According to PBEsol, NiSbO2 (C2221, #20) has a longitudinal speed of sound in a polycrystal of 4.456 km/s, a transverse speed of sound in a polycrystal of 2.297 km/s and an elastic Debye temperature of 323.2 K.

At the r2SCAN level, InGa3Al2P6 (C2, #5) (remark: doubtful) shows a mean electron mass of 0.38 electron masses.

At the optB88-vdW level, substitutional Bi on the Sb site in Hf3Sb (P1, #1) (1 in 8) shows a density of states within about 0.4 eV of the Fermi level of 0.657 states/eV per atom.

According to PBEsol, a (10-10) film of MgZn2O3 (about 10 Å thick ({211} on the underlying cubic axes), with Cu for the outermost Zn) has a mean distance to the nearest neighbour of 1.977 Å, a height between the outermost atoms of 9.226 Å and a distance from a replaced site to the nearest atom of the rest of the film of 1.871 Å.

At the PBEsol level, a (010) slab of La2CoMnO6 (P21/c, #14) (5.4 Å film) shows a net moment of 0.61 μB per atom.

At the PET-OMAD-S (machine-learned potential) level, substitutional Sb on the Te site (4-fold site) in Sc4GeTe4 (C2/m, #12) (1 in 24) shows a substitution energy of 1.52 eV.

At the PBEsol level, substitutional Hf on the Sc site (site 1 of 2) in CaSc4Se5 (C2/m, #12) (1 in 12) shows a density of states within about 0.4 eV of the Fermi level of 0.480 states/eV per atom.

At the r2SCAN level, a (001) film of Y2O3 (about 13 Å thick) shows a calculated smallest direct gap of 3.031 eV.

According to r2SCAN, substitutional Ni on the Mn site in AgCu2MnSe4 (I-42m, #121) (1 in 4) has a lattice constant a of 5.645 Å, a lattice constant c of 11.05 Å, a mean distance from the doped site to its 4 nearest neighbours of 2.284 Å and a change in volume per atom of -1.290 %.

At the PBEsol level, tetragonal YNbO4 shows a calculated band gap of 3.85 eV. Experimentally, YNbO4 (C2/c) has a band gap of 4.1 eV.

According to optB88-vdW, a neutral W-on-Cu antisite (14-fold site) in WRuCu2Al6 (Amm2) (30-atom cell) has a density of states within about 0.4 eV of the Fermi level of 0.404 states/eV per atom.

According to LDA, substitutional As on the P site (site 1 of 4) in HgGa4P4Se (Cm, #8) (1 in 12) (remark: doubtful: it includes the strain energy of another functional's geometry) has a substitution energy of 0.13 eV.

According to LDA, a (110) slab of Mn2RuSn (F-43m, #216) (8.6 Å film) (remark: doubtful: it includes the strain energy of another functional's geometry) has a surface energy of 2.29 J/m².

At the PBEsol level, a neutral Ga vacancy in In2GaSb3 (Cm, #8) (30-atom cell) (remark: doubtful) shows a net spin moment of the cell of 0.158 μB and a largest spin moment on one atom of 0.018 μB.

According to PBEsol, neutral interstitial vanadium in NbVO5 (P4/nmm, #129) (28-atom cell) (remark: doubtful: the moment doesn't fit the electron count, so bands are partly filled on this k-mesh) has a net spin moment of the cell of 2.414 μB and a largest spin moment on one atom of 1.127 μB.

At the r2SCAN level, AsTe2 (P-3m1, #164) shows a volume of 28.0 Å³ per atom.